1. Mg5In3 (space group P3m1, #156): PBEsol density 4.173 g/cm^3, mean NN distance 3.123 angstrom, lattice constant a 3.257 angstrom, c-axis length 20.18 angstrom, avg. NN distance at the Mg site (12 neighbors) 3.197 angstrom
2. B4AsPN2 (space group P-42m, #111): r2SCAN (remark: doubtful: it includes the strain energy of another functional's geometry) ΔH_f -0.13 eV atom⁻¹
3. BAlNAs (space group Pmc21, #26): HSE06@PBE calculated band gap 0.74 eV
4. B2NAs (space group P3m1, #156), cell parameters taken from B2NP: rev-vdW-DF2 (remark: doubtful) electronic DOS in a window of about ±0.2 eV centered on the Fermi energy 0.053 states/eV per atom
5. Hf2Zr2Se4Te3S, sheet, -2% uniaxial strain along a shortest lattice vector: PBEsol lattice constant a 7.360 angstrom, unit cell dimension b 13.08 angstrom, mean NN distance 2.659 angstrom, thickness between the outermost atoms 3.468 angstrom, min. Hf–1NN distance 2.508 angstrom, longest center-to-vertex distance in the Hf coordination polyhedron 2.891 angstrom
6. AgPbAs (space group P42/mmc, #131), external pressure of 1.5 GPa: AM05 volume 26.7 A^3/atom
7. Au5HI4 (space group I4/mmm, #139): r2SCAN+D3(BJ) CBM effective mass 0.27 m_e
8. LaZnPO (space group P4/nmm), -1% biaxial strain in the (100) plane: r2SCAN CBM effective mass 0.26 m_e